When K₂MnBr₅ (potassium manganese bromide) (Cmcm) is calculated with r2SCAN+rVV10, the maximum local magnetic moment is 3.77 μ_B, the saturation magnetisation μ_0M_s is 0.00 T and the min(E_non-FM) − EFM is -27 meV per magnetic atom.

When Nb₆RhPd intermetallic (P4/mmm) is calculated with r²SCAN, the magnetic moment per atom is 0.00 Bohr magnetons per atom.

When CeRu4As12 (Im-3) is calculated with r²SCAN, the modulus of rigidity is 89 GPa and the Young's modulus (Y) is 220 GPa.

We ran r2SCAN, from the optical spectrum on Zr₂Zn intermetallic (I4/mmm) and found that its intraband plasma frequency is 4.29 eV.